Computed values

Formula, Symmetry, System, Theory, Remark, Result
gaseous Al(CF3)3, -, name: tris(trifluoromethyl)aluminium, binary-encounter-Bethe (BEB) theory on Hartree-Fock orbitals with an ωB97M-V threshold, not checked against measurements, peak electron-impact total ionization cross section (TICS) 14.4 Å²; electron energy at the ionization cross section maximum 120 eV
amorphous Ga-Zn oxide (Ga:Zn = 1:1), -, "Zn atom (bonded to 4 O; 3.71 Å from the defect) at an O vacancy holding one H (charge +1; as H on metal; the missing O was bonded to 2 Ga and 1 Zn; nearest metals Zn at 1.9 Å, Ga at 2.1 Å, Ga at 2.2 Å, Ga at 3.2 Å and Zn at 3.2 Å)", DFT (r2SCAN), "not checked against measurements; a learned potential made the glass; without the cell's charged background, about 0.2 eV higher per unit of positive charge; with the core hole its sign may differ", initial-state Zn 1s core-level shift (CLS) from the mean Zn binding energy in the defect-free film -0.14 eV; change in the atom's initial-state Zn 1s binding energy on introducing the defect 0.20 eV
the reaction Sc(C2H4)I2* → ScI2* + C2H4* on Al/Sc-terminated Al3Sc(111), -, -, r2SCAN+rVV10//rev-vdW-DF2, the same calculation in rev-vdW-DF2 missed its lab check, transition-state energy relative to the adsorbed reactant 0.58 eV
surface step CH2CCH2* + O* → CH2CCH* + OH* on the (111) face of iridium, -, -, harmonic transition-state theory on RPBE//rev-vdW-DF2, -, "lg(k_f/s⁻¹) at 200 °C, site-normalised, unit coverages -0.8; lg(k_f/s⁻¹) at 300 °C, site-normalised, unit coverages 1.6; lg(k_f/s⁻¹) at 400 °C, site-normalised, unit coverages 3.3; log₁₀(k_−1/s⁻¹), reverse step, per site with θ = 1 for each reacting adsorbate, T = 300 °C 2.4"
H loss from H2O* to give OH* and H* on the Si-terminated (10-11) facet of hexagonal-phase MoSi2, -, -, harmonic transition-state theory on rev-vdW-DF2, this method missed its lab check on barriers, "decadic logarithm of the forward rate coefficient in s⁻¹ at 200 °C 9.7; decadic logarithm of the forward rate coefficient in s⁻¹ at 300 °C 10.1; decadic logarithm of the forward rate coefficient in s⁻¹ at 400 °C 10.5; log₁₀(k_−1/s⁻¹), reverse step, per site with θ = 1 for each reacting adsorbate, T = 300 °C -0.2; log10 of the reactive sticking probability at 300 °C -2.3"
hydrogenated amorphous silicon carbide (SiC:H) with 42% H (modelled as Si40C44H60), -, "one NH3 molecule, at one cell's bottleneck, centred 1.47 Å from the nearest atom of the undisturbed glass, closest contact H to H 1.58 Å", r2SCAN on r2SCAN+rVV10 geometries, not checked against measurements; the glass is a bond-switching model; a lower path may be missing, E_a for permeation (highest transition state on the easiest route through the glass vs. the free gas) 2.07 eV; migration barrier from the lowest-energy site to the highest saddle point on the most favorable path through the glass 1.84 eV
"Si0.5Ge0.5(100)-(2×1), with one H on each dimer atom", -, "etch step (*Si)GeF3 + HF(g) → *SiH + GeF4(g) (HF breaking the last Ge-Si back bond; once the site has reacted with 2 HF), at a site where one Ge atom starts bonded to F at 1.72, F at 1.74, F at 1.74, Si at 2.39 Å, 1.22 nm² cell", ωB97M-V//r2SCAN+rVV10 with a CCSD(T) cluster correction, r2SCAN+rVV10 missed its lab check on barriers; a lower path may exist; one random arrangement of the alloy, E_a from the adsorbed state 2.42 eV; TS energy relative to separated reactants 2.07 eV; reverse barrier from the adsorbed products 2.21 eV
gas-phase ion-pair production with cation rearrangement (e⁻ + RuS3 → RuS2⁺ + S⁻ + e⁻), -, -, ωB97M-V//ωB97X-D3(BJ), "not checked against measurements; unsure, as CCSD(T) disagrees; the double hybrid and the other functionals disagree; spin-contaminated", thermodynamic energy threshold E_thr at 0 K 8.89 eV
amorphous Al2O3 with 7.2×10¹⁴ OH/cm², -, "reaction Zr(NMe2)4 → Zr(NMe2)3* + NMe2* (Zr(NMe2)4 = tetrakis(dimethylamido)zirconium), simulation cell cross-section 1.11 nm²", r2SCAN+rVV10, crowded by its periodic images; one patch of a glass that a learned potential made; other bonds change too; the saddle may be that of another motion; the slab has a lower form, d_TS(Zr–O) of the bond formed in the reaction 2.27 Å; d_TS(N–Al) of the bond formed in the reaction 1.85 Å; d_TS(Zr–N) of the bond cleaved in the reaction 3.60 Å; lower bound for the imaginary normal-mode frequency of the first-order saddle point 31 1/cm
the reaction IrF5* + AlH3F* → IrHF5* + AlH2F* on Al/Ir-terminated IrAl(110), -, -, harmonic transition-state theory on rev-vdW-DF2, "this method missed its lab check on barriers; a bond is so stretched that an adsorbate may be little more than its pieces; only an estimate, as no saddle converged", "log₁₀(k_−1/s⁻¹), reverse step, per site with θ = 1 for each reacting adsorbate, T = 300 °C 7.7"
"a 5-atom Ag cluster on bare Ge(100), with buckled dimers (p(2×2))", -, "lowest form found, unreacted with the surface", rev-vdW-DF2, the same calculation in r2SCAN+rVV10 missed its lab check; may include a change of the surface itself; an atom lies within the surface, "adatom detachment energy (one atom, final state an isolated adatom) 0.53 eV"
a-InGaZnO4 obtained at a quenching rate of 270 K ps⁻¹, -, "O atom (bonded to 2 Ga and 1 Zn; 3.56 Å from the defect) at interstitial H (charge -1; as H on metal; nearest metals Zn at 1.7 Å, In at 1.9 Å, Zn at 2.6 Å, Ga at 2.8 Å and Ga at 3.0 Å)", LAK on r2SCAN geometries, such values missed their lab check; a learned potential made the glass; usually not the lowest form at this charge, C_Q(¹⁷O) 5.50 MHz
"aqueous oxidation of the Si-Si bond of SiH(OH)-Si on an edge of a ten-atom cage cut from silicon and capped with H, as on a (100) face (a cluster model of silicon) by peracetic acid", -, "with 3 extra water molecules treated explicitly, 1 mol L⁻¹ etchant, oxidation via a multistep mechanism", ωB97M-V/SMD//B3LYP-D4, this method missed its lab check, "electronic energy ΔE of the prereaction complex referenced to the free reactants -45.7 kJ mol⁻¹; relative electronic energy of TS1 (Si–O formation and 3 H transfers, separated reactants taken as zero) 17.6 kJ mol⁻¹; relative electronic energy of the adduct intermediate (separated reactants set to zero) -26.4 kJ mol⁻¹; electronic energy of the second transition state relative to the separated reactants (2 Si-O bonds form, Si-Si breaks and O-O breaks) 19.6 kJ/mol; electronic energy of the product complex relative to the isolated reactants -556.0 kJ mol⁻¹"
a-Si3N4 surface bearing 4.3 NH2 groups and 4.3 NH groups per nm², -, "reaction N-H* + MoO2Cl2 → N-MoO2Cl* + HCl at a full inhibitor layer of 1,2,4-triazole (bound by triazole + NH2* → C2H2N3* + NH3; 3.4 per nm²), less one molecule per cell,, A = 1.16 nm², P = 10 Pa", transition-state theory on HSE06-D3(BJ)//r2SCAN+rVV10, not checked against measurements; its edge-sharing tetrahedra may be unusually reactive; one patch of a glass that a learned potential made; the slab has a lower form; with estimated vibrations, "log10 of the net rate per site in s⁻¹ at 250 °C, ignoring competing reactions -1.4; log10 of the net rate per site in s⁻¹ at 400 °C, ignoring competing reactions -1.0; log10 of the net rate per site in s⁻¹ at 550 °C, ignoring competing reactions -1.0"
"bare Ru(0001) versus methylated amorphous SiO2 (a model of SiOCH), with 2.8 Si-CH3 and 1.4 OH per nm²", -, "initial uptake of RuO4 with no inhibitor, precursor at 10 Pa", transition-state theory on r2SCAN+rVV10 (no better than guessing on published processes), "this method missed its lab check on sticking probabilities; first steps on ideal surfaces, not a film's selectivity; one patch of a glass that a learned potential made; the slab may have a lower form; this approach missed its lab check on selectivity; uptake on Ru(0001) may be too high; uptake on SiOCH may be too low", log10 uptake rate on Ru(0001) minus log10 uptake rate on SiOCH at 150 °C 13.2; log10 uptake rate on Ru(0001) minus log10 uptake rate on SiOCH at 250 °C 11.5; log10 uptake rate on Ru(0001) minus log10 uptake rate on SiOCH at 350 °C 10.2
bare Ru(0001) versus amorphous HfO2 with 6.7 OH per nm², -, "initial uptake of (cyclopentadienyl)tris(dimethylamido)hafnium after the inhibitor acetylacetone (enol) (100 Pa; a layer with a one-molecule gap in each cell wherever it stays), precursor at 10 Pa", transition-state theory on r2SCAN+rVV10 (no better than guessing on published processes), "this method missed its lab check on sticking probabilities; first steps on ideal surfaces, not a film's selectivity; one patch of a glass that a learned potential made; this approach missed its lab check on selectivity; uptake on HfO2 is rough", log10 uptake rate on Ru(0001) minus log10 uptake rate on HfO2 at 150 °C 18.8; log10 uptake rate on Ru(0001) minus log10 uptake rate on HfO2 at 250 °C 15.7; log10 uptake rate on Ru(0001) minus log10 uptake rate on HfO2 at 350 °C 12.9
W (tungsten), No. 229, Ta_W at the unstable stacking fault along the 1/2[11-1] slip path on (112), DFT (r2SCAN), not checked against measurements, "ΔE_seg (site adjacent to the fault plane, nearest position, negative = segregation favored) 0.033 eV"
2H-molybdenum disulfide, No. 194, "W at the Mo position, 2H polytype, at the measured lattice, charge 0, atom: Mo with 6 S at 2.40 to 2.41 Å, 3.2 Å from the defect", HSE06 ΔSCF on r2SCAN geometries, "such values missed their lab check, which had only other elements", Mo 3d core-level binding energy shift from the defect-free crystal -0.02 eV
wurtzite AlN, P63mc, "interstitial Zn, in the growth that favours it most, with chemical potentials relative to the elements of 0 eV for Zn", r2SCAN with HSE06 band edges, a lower state may be missing; not checked against measurements, formation energy at the VBM for charge state +2 0.59 eV; formation energy at the VBM for charge state +1 4.68 eV; formation energy at the VBM for charge state 0 8.54 eV; formation energy at the VBM for charge state -1 14.21 eV; formation energy at the VBM for charge state -2 20.65 eV; formation energy at the VBM for charge state -3 26.12 eV
gas-phase dissociative electron attachment e⁻ + FeCpH(CO) → FeCp(CO) + H⁻, -, -, B2GP-PLYP-D3(BJ)//ωB97X-D3(BJ), not checked against measurements; spin-contaminated, thermodynamic energy threshold E_thr at 0 K 2.11 eV
the gas-phase dissociative ionization e⁻ + TiCl2Br → TiClBr⁺ + Cl + 2 e⁻, -, -, B2GP-PLYP-D3(BJ)//ωB97X-D3(BJ), not checked against measurements, thermodynamic energy threshold E_thr at 0 K 12.49 eV
orthorhombic strontium bismuth tantalate, No. 36, "Hf at the Bi position, using elemental reference phases for the atomic chemical potentials", hybrid DFT (HSE06), a hybrid suits this metal reservoir poorly; not checked against measurements, ΔH_f (E_F = E_VBM + E_g/2) -6.42 eV; favored charge state for the Fermi level at the gap center 1 e; formation energy at the VBM for charge state +1 -8.31 eV
gaseous [ZrEt4]2, -, -, PBE0-D3(BJ), -, shortest Zr-C bond in the coordination sphere of the central atom 2.233 Å; upper end of the range of central Zr to ligand C distances 2.986 Å; central Zr atomic charge from intrinsic atomic orbitals 1.26 e; QTAIM charge on the central Zr 2.15 e; distance between the two central atoms 3.097 Å
diamond cubic Si, Fd-3m, "Ga on Si's site next to Ga on Si's site, charge -1, spin 1/2, about D3d symmetry, nucleus: Si with 4 Si at 2.35 to 2.36 Å, 3.75 Å from the atom with the most spin, mean of 6 alike", DD-PBE0 on HSE06 geometries, -, Voronoi atomic spin population ρ 0.029 electrons